| Compound | Symmetry | Method | Formation energy from the elements [eV per atom] |
|---|---|---|---|
| ThIr5 | P6/mmm | r2SCAN | -0.46 |